bare α-Al2O3(0001), recoil ejection of Al from the surface, kick along the outward normal to the Al atom, which has 6 Al-O bonds to the surface and lies 1.01 Å below the highest atom, 1.37 nm² cell at 0 K, one trajectory after a recoil of 25.2 eV
functional: r2SCAN molecular dynamics
force pulling the Al atom back toward the surface at 89.08 fs: 0.66 eV/Å

bare AlN(101̄0) surface, recoil ejection of Al from the surface, kick along the outward normal to the Al atom, which has 3 Al-N bonds to the surface and lies 0.21 Å below the highest atom, 0.93 nm² cell at 0 K, one trajectory after a recoil of 13.92 eV
functional: r2SCAN molecular dynamics
force pulling the Al atom back toward the surface at 5.49 fs: 4.82 eV/Å
force pulling the Al atom back toward the surface at 11.51 fs: 5.17 eV/Å
force pulling the Al atom back toward the surface at 17.22 fs: 5.11 eV/Å
force pulling the Al atom back toward the surface at 25.21 fs: 2.21 eV/Å
force pulling the Al atom back toward the surface at 34.24 fs: 2.23 eV/Å
force pulling the Al atom back toward the surface at 42.66 fs: 2.03 eV/Å